DFT results

1. Si0.5Ge0.5(100)-(2×1), with one H on each dimer atom, C atom (in CH3In; bonded to 3 H and In) of reacted InMe3 (split into CH3In (on Ge) and 2 × CH3 (on Si)), coverage 0.82 per nm²: r²SCAN+rVV10 (remark: one random arrangement of the alloy; other products may be lower) bond length C-H 1.09 Å, bond length C-In 2.18 Å, height above the adsorbate-free surface's top heavy atom 3.7 Å
2. clean α-Al2O3(0001) slab, C atom (bonded to 2 H, C and Al; C-C 1.54 Å, C-Al 1.99 Å) of intact adsorbed AlEt3, coverage 0.73 per nm²: r²SCAN+rVV10 (remark: at best metastable, as a reacted form is lower) bond length C-H 1.10 Å, height above the adsorbate-free surface's top heavy atom 2.7 Å
3. silylated SiO2 (α-cristobalite, (101) face) with 2.4 –OSi(CH₃)₃ and 2.4 residual OH per nm², C atom (in C5H2F6O2; bonded to H and 2 C) of reacted hexafluoroacetylacetone (enol) (turned into C6H5F6O2 (with CH3 from the slab, on Si)), coverage 0.61 per nm²: r²SCAN+rVV10 (remark: one of several forms of this termination; other products may be lower) bond length C-H 1.08 Å, shortest bond length C-C 1.34 Å, longest bond length C-C 1.51 Å, height above the adsorbate-free surface's top heavy atom 0.8 Å
4. bare Si(100), with buckled dimers (p(2×2)), C atom (bonded to 3 H and N) of intact adsorbed HNEtMe, coverage 0.85 per nm²: r²SCAN+rVV10 bond length C-H 1.09 Å, bond length C-N 1.49 Å, height above the adsorbate-free surface's top heavy atom 2.4 Å
5. bare Ir(111), C atom (bonded to 3 H and C; C-C 1.52 Å) of intact adsorbed Ru(EtCp)2, coverage 0.98 per nm²: r²SCAN+rVV10 (remark: partly dissociated, with a bond stretched by over 18%; at best metastable, as a reacted form is lower) bond length C-H 1.09 Å, height above the adsorbate-free surface's top heavy atom 3.7 Å
6. bare (110)-oriented molybdenum surface, C atom (bonded to H and 2 C, and to Mo of the surface; C-C 1.44 to 1.46 Å, C-surface Mo 2.20 Å; one of 3 alike) of intact adsorbed PhSH, coverage 0.89 per nm²: r²SCAN+rVV10 (remark: at best metastable, as a reacted form is lower) bond length C-H 1.08 Å, height above the adsorbate-free surface's top heavy atom 2.3 Å
7. gaseous 1,3-cyclohexadiene (chd), C atom (bonded to H and 2 C; C-C 1.34 to 1.46 Å; one of 2 alike), isolated molecule: r²SCAN+rVV10 bond length C-H 1.08 Å
8. TiN(111) covered by 2/3 ML O + 1/3 ML OH, both on the N sites that continue the bulk lattice, C atom (in C7H18NSi, which has no bond to the surface; bonded to 3 H and Si; C-Si 1.85 Å; one of 2 alike) of reacted trimethyl(pyrrolidino)silane (turned into C7H18NSi (with H from the slab, with no bond to the surface)), coverage 1.08 per nm²: r²SCAN+rVV10 (remark: an idealized termination; other products may be lower) bond length C-H 1.09 Å, height above the adsorbate-free surface's top heavy atom 2.8 Å
9. monoclinic HfO2 (-111) surface after fluorination (18.3 × 10¹⁴ F atoms/cm²), C atom (in C2H6In; bonded to 3 H and In; one of 2 alike) of reacted InMe3 (split into C2H6In (on F) and CH3 (on Hf)), coverage 0.76 per nm²: r²SCAN+rVV10 (remark: the surface is metastable, as it has a lower form; other products may be lower) bond length C-H 1.09 Å, bond length C-In 2.12 Å, height above the adsorbate-free surface's top heavy atom 2.3 Å
10. bare Cu(111), C atom (in CH3; bonded to 3 H, and to 3 Cu of the surface) of the adsorbed product of the step SiMe3* → SiMe2* + Me* (earlier: SiMe3(NMe2) dissociates at its bond to NMe2), coverage 1.14 per nm²: r²SCAN+rVV10 (remark: the product may have lower forms) bond length C-H 1.10 Å, shortest bond length C-Cu (to the surface) 2.17 Å, longest bond length C-Cu (to the surface) 2.24 Å, height above the adsorbate-free surface's top heavy atom 1.7 Å
11. hydroxylated (0001) slab of wurtzite ZnO (bridging OH: 5.6 nm⁻²), C atom (in C2H3O2; bonded to 3 H and C) of reacted acetic acid (split into C2H3O2 (on Zn) and H (on O)), coverage 0.92 per nm²: r²SCAN+rVV10 (remark: the slab has an unscreened polarization field; other products may be lower) bond length C-H 1.09 Å, bond length C-C 1.51 Å, height above the adsorbate-free surface's top heavy atom 2.8 Å
12. Si3N4 (amorphous, 4.3 NH2 + 4.3 NH per nm²), C atom (bonded to 2 H, N and C) of intact adsorbed BuNH2, coverage 0.86 per nm²: r²SCAN+rVV10 (remark: one small patch, and a learned potential made the glass; the surface is metastable, as it has a lower form; a bond of the surface opens) bond length C-H 1.09 Å, bond length C-N 1.49 Å, bond length C-C 1.52 Å, height above the adsorbate-free surface's top heavy atom 1.0 Å